{"compound": "Ag6AsPS6", "space_group": "R3, no. 146", "system": "pressure: 1.5 GPa", "method": "PBEsol", "electron effective mass m* [m0]": 0.46}
{"compound": "MoPO5", "space_group": "C2/c, no. 15", "method": "SCAN0", "net magnetic moment μ [μ_B/atom]": 0.1}
{"compound": "In3Ga4P6As", "space_group": "Cm, no. 8", "system": "under biaxial strain of -0.75% in the (100) plane", "method": "PET-MAD-S 1.6 (machine-learned potential)", "V/N [Å3/atom]": 23}
{"compound": "Ag5Ni3", "space_group": "P2/m, no. 10", "method": "PBEsol", "Debye temperature from elastic wave velocities [K]": 278.9}
{"compound": "TlSbF6", "space_group": "R-3m", "system": "started as R-3m", "method": "MS2", "calculated band gap [eV]": 4.5}
{"compound": "LiAgCrO4", "space_group": "I-4, no. 82", "method": "LDA", "V/N [Å3/atom]": 14}
{"compound": "CSe2", "space_group": "Pbcn, no. 60", "method": "DD-r2SCANH", "calculated band gap [eV]": 4.2}
{"compound": "Ba2CuBr6", "space_group": "I4/mmm, no. 139", "method": "SevenNet-0 (machine-learned potential)", "V/N [Å3/atom]": 30}
{"compound": "FeCo2Ni", "space_group": "I-4m2, no. 119", "method": "LDA", "formation energy from the elements [eV per atom]": 0.0}
{"compound": "Ba3BiAs4", "space_group": "Immm", "system": "+1.5% uniaxial strain along [001]", "method": "optB88-vdW", "E_strain [meV atom⁻¹]": 1.052, "applied uniaxial stress (σ > 0 for tension) [GPa]": 0.674}
{"compound": "RuC4O4", "space_group": "Ibam, no. 72", "method": "LDA", "calculated band gap [eV]": 2.2}
{"compound": "ordered Hf0.6Ti0.4Se1.8Te0.2", "space_group": "P3m1, no. 156", "system": "pressure: 1.5 GPa", "method": "r2SCAN+rVV10", "calculated band gap [eV]": 0.0}
{"compound": "NiSiP2", "space_group": "P-4m2, no. 115", "method": "GAM", "formation energy from the elements [eV per atom]": -0.1}
{"compound": "MgPbZnSe3", "space_group": "P3m1, no. 156", "method": "r²SCAN", "electron effective mass m* [m0]": 0.24}
{"compound": "C4H9As7", "space_group": "P21/m, no. 11", "method": "PBEsol+D3(BJ)", "N(E) within ~0.4 eV of EF [states/eV per atom]": 0.135}
{"compound": "Ti2MoS2Se4", "space_group": "P3m1, no. 156", "method": "vdW-DF2", "V/N [Å3/atom]": 24}
{"compound": "O", "space_group": "P42/mnm", "system": "at 1.5 GPa", "method": "HSE06+D3", "remark": "doubtful: two programs disagree under rVV10", "V/N [Å3/atom]": 16}
{"compound": "C3H5As3O8", "space_group": "Cmc21", "method": "rVV10", "formation energy from the elements [eV per atom]": -0.6}
{"compound": "MoRuCoAl9", "space_group": "R3, no. 146", "method": "PET-OMat-S (machine-learned potential)", "G_VRH [GPa]": 32.16, "Young's modulus (Voigt–Reuss–Hill average) [GPa]": 89.25, "C11 [GPa]": 166.1, "C12 [GPa]": 124.1, "C13 [GPa]": 89.72, "C33 [GPa]": 260.2}
{"compound": "Mo2Re2S3Te5", "space_group": "P3m1", "method": "r2SCAN+rVV10", "N(E) within ~0.4 eV of EF [states/eV per atom]": 0.340, "DOS spin polarization near EF [%]": 26.85, "maximum site-projected spin moment [μ_B]": 0.783}
{"compound": "Ti2Ta2Nb2C3", "space_group": "C2/m, no. 12", "system": "+1.5% axial strain along [100] at fixed cross-section", "method": "TASK", "N(E) within ~0.2 eV of EF [states/eV per atom]": 0.470}
{"compound": "InGa2Se4", "space_group": "P-42m, no. 111", "system": "under biaxial strain of +2.4% in the (100) plane, other dimensions fixed", "method": "BEEF-vdW", "remark": "doubtful", "E_strain [meV atom⁻¹]": 5.371}
{"compound": "Co3Al2", "space_group": "P4/mmm, no. 123", "system": "under biaxial strain of +0.5% in the (001) plane", "method": "MEAM (force field)", "V/N [Å3/atom]": 12}
{"compound": "LiAlC", "space_group": "P63/mmc, no. 194", "method": "r²SCAN", "formation energy from the elements [eV per atom]": 0.0}
{"compound": "Hf2ZrScNb4", "space_group": "Cm, no. 8", "method": "HSE06", "remark": "doubtful: it includes the strain energy of another functional's geometry", "energy measured from that of the Cmm2 ordering with an unlike-pair fraction of 0% [meV atom⁻¹]": 0.045}
{"compound": "Nb4Ta3Mo2", "space_group": "P-3m1, no. 164", "system": "pressure: 2 GPa", "method": "HSEsol+SOC", "remark": "doubtful", "N(E) within ~0.2 eV of EF [states/eV per atom]": 0.828}
{"compound": "Zr3TiO8", "space_group": "P-43m", "system": "at 2.5 GPa", "method": "LDA", "calculated minimum vertical band gap [eV]": 3.451}
{"compound": "In2Al3N3P2", "space_group": "R3m, no. 160", "method": "MS0", "formation energy from the elements [eV per atom]": -0.4}
{"compound": "Y4Zn4AlPb", "space_group": "P4/m, no. 83", "method": "r²SCAN", "N(E) within ~0.2 eV of EF [states/eV per atom]": 0.529}
{"compound": "MnCoPd2Ni8", "space_group": "P-1, no. 2", "system": "under biaxial strain of +1.6% in the (001) plane", "method": "HSE06", "net magnetic moment μ [μ_B/atom]": 1.2}
{"compound": "PtPdSb4", "space_group": "P4/mmm, no. 123", "method": "PBEsol+DMFT", "maximum long-time d-shell magnetic moment in the paramagnetic phase [μ_B]": 0.008, "largest equal-time local magnetic moment of any d shell [μ_B]": 0.726, "quasiparticle mass enhancement": 1.005}
{"compound": "K3TaSeTe3", "space_group": "R3m, no. 160", "system": "-0.5% strain applied along the [0001] axis", "method": "HSE06", "calculated minimum vertical band gap [eV]": 2.069, "harmonic average of the effective mass of holes over crystal directions [m0]": 0.706}